{"compound": "monoclinic GaIn15S16(100) surface", "space_group": "Pm", "method": "r2SCAN+rVV10", "remark": "perhaps lowered by a distortion", "surface energy [J/m^2]": 0.62}
{"compound": "cubic lithium auride (LiAu)", "space_group": "Fm-3m", "method": "r²SCAN", "heat of formation [eV per atom]": -0.27}